Simulation summary

According to DFT (r2SCAN), CaPPd5 [P4/mmm, no. 123] has a ρ of 8.88 g/cc, a signed distance to the hull of all other phases (positive above) of 51 meV/atom, an E_coh per atom of 4.33 eV per atom and a DOS at the Fermi level of 0.22 per eV per atom.
According to DFT (r2SCAN), CuLiS [P4/nmm, no. 129] has a ρ of 4.07 g/cc, a signed distance to the hull of all other phases (positive above) of 34 meV/atom and an E_coh per atom of 3.64 eV per atom.
At the r2SCAN+rVV10 level, C2Cl2Hf2Ti [R-3m, no. 166] shows a ρ of 7.69 g/cc, a signed distance to the hull of all other phases (positive above) of 19 meV/atom, an E_coh per atom of 6.70 eV per atom and a DOS at the Fermi level of 0.23 per eV per atom.
At the DFT (r2SCAN) level, FO3PSr [P21/c, no. 14] shows a ρ of 3.74 g/cc, a signed distance to the hull of all other phases (positive above) of 27 meV/atom and an E_coh per atom of 5.51 eV per atom.
According to r2SCAN+rVV10, Si2As2O7 [P321] has a ρ of 3.02 g/cc and an E_coh per atom of 5.42 eV per atom.
At the DFT-PBEsol level, BaSi2B2O8 [P-3c1] shows a ρ of 3.62 g/cc.
At the DFT-PBEsol level, HfOs2Sc [Fm-3m, no. 225] shows a ρ of 15.32 g/cc and a DOS at the Fermi level of 0.63 per eV per atom.
At the DFT (r2SCAN) level, O6Pb2SbSc [R3, no. 146] shows a ρ of 8.36 g/cc, a signed distance to the hull of all other phases (positive above) of 21 meV/atom and an E_coh per atom of 4.98 eV per atom.
According to DFT-PBE, LiSbSn [F-43m, no. 216] has a ρ of 5.57 g/cc, a signed distance to the hull of all other phases (positive above) of 72 meV/atom, an E_coh per atom of 2.71 eV per atom and a DOS at the Fermi level of 0.06 per eV per atom.
According to DFT (r2SCAN), CuLiPdSi [F-43m, no. 216] has a ρ of 6.92 g/cc, an E_coh per atom of 3.99 eV per atom and a DOS at the Fermi level of 0.30 per eV per atom.
According to r2SCAN+rVV10, Cs2F4OTi [Pna21, no. 33] has a ρ of 4.54 g/cc, a signed distance to the hull of all other phases (positive above) of -14 meV/atom and an E_coh per atom of 5.02 eV per atom.
According to DFT (r2SCAN), Cl4OsSc4 [C2/c, no. 15] has a ρ of 4.31 g/cc, a signed distance to the hull of all other phases (positive above) of -82 meV/atom and an E_coh per atom of 4.97 eV per atom.
At the DFT (r2SCAN) level, AcCaTl2 [Fm-3m, no. 225] shows a ρ of 8.67 g/cc, a signed distance to the hull of all other phases (positive above) of 2 meV/atom, an E_coh per atom of 2.96 eV per atom and a DOS at the Fermi level of 0.73 per eV per atom.
According to r2SCAN+rVV10, Ba3I3P [Pm-3m, no. 221] has a ρ of 4.34 g/cc, a signed distance to the hull of all other phases (positive above) of 102 meV/atom and an E_coh per atom of 3.86 eV per atom.
At the DFT (r2SCAN) level, Br5K3NNa3O2 [Cm, no. 8] shows a ρ of 2.81 g/cc, a signed distance to the hull of all other phases (positive above) of 45 meV/atom and an E_coh per atom of 3.23 eV per atom.
According to DFT-PBEsol, Be2Al2S5 [C2] has a ρ of 2.40 g/cc.
According to DFT (r2SCAN), Be2I7Li3 [C2, no. 5] has a ρ of 3.83 g/cc, a signed distance to the hull of all other phases (positive above) of 32 meV/atom and an E_coh per atom of 2.76 eV per atom.
According to DFT-PBE, ReSe6Ta2 [Cm, no. 8] has a ρ of 7.82 g/cc, a signed distance to the hull of all other phases (positive above) of -29 meV/atom, an E_coh per atom of 5.13 eV per atom and a DOS at the Fermi level of 0.30 per eV per atom.
At the DFT (r2SCAN) level, GeMoZr [Pnma, no. 62] shows a ρ of 8.23 g/cc, a signed distance to the hull of all other phases (positive above) of -33 meV/atom, an E_coh per atom of 5.71 eV per atom and a DOS at the Fermi level of 0.40 per eV per atom.
At the r2SCAN+rVV10 level, BrOSm [R-3m, no. 166] shows a ρ of 6.18 g/cc and a signed distance to the hull of all other phases (positive above) of 52 meV/atom. When BrOSm (P4/nmm) is measured, the density is 6.616 g/cm³.
According to DFT (r2SCAN), Cd17Y2 [R-3m, no. 166] (NSP calculation) has a ρ of 8.24 g/cc, an E_coh per atom of 1.53 eV per atom and a DOS at the Fermi level of 0.283 per eV per atom.
According to r2SCAN+rVV10, GaNaTe2 [I-42d, no. 122] has a ρ of 4.39 g/cc, a signed distance to the hull of all other phases (positive above) of 19 meV/atom and an E_coh per atom of 2.98 eV per atom.
According to vdW-DF-cx, BaHgSeTe [Cmc21, no. 36] has a ρ of 6.96 g/cc and a signed distance to the hull of all other phases (positive above) of -4 meV/atom.
At the rev-vdW-DF2 level, Br4Na2Pt [P4/mmm, no. 123] shows a ρ of 4.74 g/cc and a signed distance to the hull of all other phases (positive above) of 78 meV/atom.